{"compound": "amorphous HfO2 with 6.7 OH per nm²", "system": "reaction [C6H4N3]* + HfCp(NMe2)3 → NMe2* + [C6H4N3]Hf(C5H5)(NMe2)2* (HfCp(NMe2)3 = (cyclopentadienyl)tris(dimethylamido)hafnium) at a full inhibitor layer of benzotriazole (bound by benzotriazole + OH* → C6H4N3* + H2O; 4.2 per nm²), 1.19 nm² cell, gas at 10 Pa", "method": "transition-state theory on optB88-vdW//r2SCAN+rVV10", "remark": "not checked against measurements; a higher saddle may lie on the way; a product has no bond to the surface, and might desorb; from a constrained structure, not a true saddle; one patch of a glass that a learned potential made; with estimated vibrations", "log10 of the net rate per site in s⁻¹ at 150 °C, ignoring competing reactions": -27.6, "log10 of the net rate per site in s⁻¹ at 250 °C, ignoring competing reactions": -23.7, "log10 of the net rate per site in s⁻¹ at 350 °C, ignoring competing reactions": -21.0}
{"compound": "bare (100) face of TiN", "system": "reaction MoO2Br2 → MoO2Br* + Br* at a full inhibitor layer of acetylacetone (enol) (bound by Hacac → C5H7O2* + ½ H2; 3.4 per nm²), less one molecule per cell,, 1.78 nm² supercell, gas pressure 10 Pa", "method": "transition-state theory on optB88-vdW//r2SCAN+rVV10", "remark": "not checked against measurements; from a constrained structure, not a true saddle; the adsorbed precursor is ionized, so this holds only at about one per cell; the top may be a constrained point on the way into the layer; with estimated vibrations", "log10 of the net rate per site in s⁻¹ at 550 °C, ignoring competing reactions": 3.2}